Computed values

Task: estimate the r2SCAN result for Pca21-phase HfO2 doped with 6.25% La and 6.25% Sc (cation-site basis) and containing 3.12% compensating O vacancies (O-site basis) (0 GPa, one Hf28La2Sc2O62 quasirandom supercell, lowest of the unconstrained ferroelectric switching paths found, 32 formula units) (remark: not checked against measurements).
Answer: ΔEsw (switching barrier) 42.2 meV per formula unit

Task: estimate the PBEsol result for a periodic anatase TiO2/SnO2 (100) heterostructure (alternating layers 1 and 1 cation planes thick, mechanically free) (remark: not checked against measurements).
Answer: energy relative to 0.5 anatase TiO2 + 0.5 rutile SnO2 190.7 meV per formula unit

Task: estimate the RPBE//r2SCAN+rVV10 result for the reaction AcOH → C2H3O2* + H* (by C-H scission; AcOH = acetic acid) on bare tungsten(110) (simulation cell cross-section 1.13 nm²) (remark: not checked against measurements).
Answer: ΔEr for forming the adsorbed products from the non-interacting reactants, with the surface annealed -0.63 eV

Task: estimate the r2SCAN+rVV10 result for a two-dimensional SnTe monolayer with the SnS-type lattice (under -1% biaxial strain, relaxed from a polar initial structure) (remark: not checked against measurements).
Answer: in-plane 2D stress along armchair (negative if compressive) -0.45 N/m and σ_zigzag (2D, tension positive) -0.65 N/m

Task: estimate the PW6B95-D3(BJ)//ωB97X-D3(BJ) result for the Ga(C2H5)(CH3)2···Al(C2H5)2(CH3) product complex formed by gas-phase ligand exchange between Ga(CH3)3 and Al(C2H5)3 (multiplicity = 1) (remark: not checked against measurements).
Answer: H − H(separated reactants) at 298 K -69.4 kJ mol⁻¹

Q: What does LDA give for baddeleyite-type TiO2 with 4 Zr for Ti in 8 formula units (single quasirandom configuration, fully relaxed at zero pressure) (remark: not checked against measurements; functionals give different forms of the baddeleyite-type cell; these methods wrongly put other TiO2 phases below rutile; the baddeleyite-type cell's phonons weren't tested)?
A: The energy difference ΔE relative to the rutile structure is -161.5 meV per formula unit.

Q: What does HSE06 give for a native Si interstitial in zinc-blende SiGe in #216 (an ordered alloy, charge -1, spin 1/2, about C1 symmetry, nucleus: Si with 3 Ge at 2.34 to 2.56 Å and 1 Si at 2.46 Å, part of the defect, 2.55 Å from the atom with the most spin) (remark: the state is in doubt; probably depends on the cell's size)?
A: The net spin within the atom's Voronoi cell is 0.150 electrons, the integrated s spin density inside the atomic PAW sphere is 0.003 electrons, the integrated p spin density inside the atomic PAW sphere is 0.057 electrons and the d contribution to the site's PAW-sphere spin magnetisation is 0.001 electrons.

Q: What does HISS give for a N2_i molecule in a-In-Ga-Zn-O at an In:Ga:Zn atomic ratio of 4:1:1 (EF = E_CBM, with respect to N2(g)) (remark: a learned potential made the glass; not checked against measurements; without dispersion)?
A: The SD of E_f over sites next to voids (q = 0) is 0.34 eV.